OFR2 gives TaV7 [No. 139] a density of states N(E) averaged over approximately EF ± 0.2 eV of 1.691 states/eV per atom. WC gives FeTi2 [No. 139] (+1% biaxial strain in the (110) plane) a density of states N(E) averaged over approximately EF ± 0.2 eV of 1.249 states/eV per atom and an average electron speed at the Fermi level of 2.332 10⁵ m/s. DFT-HSE06 gives Co4Fe3Ni [No. 115] a density of states N(E) averaged over approximately EF ± 0.2 eV of 0.346 states/eV per atom, a spin polarisation of the electronic states near the Fermi level of -51.68 % and a largest atomic spin magnetic moment of 3.117 μB. DFT-r2SCAN gives dicobalt carbide [No. 58] (-2.25% uniaxial strain along [100]) (remark: doubtful: the average over energy may be far from the value at the Fermi level itself, and can even change the other way) a density of states N(E) averaged over approximately EF ± 0.2 eV of 0.844 states/eV per atom.